First-principles data

With transition-state theory on rev-vdW-DF2//r²SCAN+rVV10 (no better than guessing on published processes), we obtain for the initial uptake of RuO4 with no inhibitor on bare Ru(0001) versus β-Si3N4(0001) with 6.0 Cl and 6.0 NH per nm² (precursor at 10 Pa) (remark: this method missed its lab check on sticking probabilities; first steps on ideal surfaces, not a film's selectivity; this approach missed its lab check on selectivity; uptake on Ru(0001) may be too high; uptake on chlorinated Si3N4 may be too low) a lg of the Ru(0001)/chlorinated Si₃N₄ uptake rate ratio at 150 °C of 22.5 and a lg of the Ru(0001)/chlorinated Si₃N₄ uptake rate ratio at 250 °C of 19.4.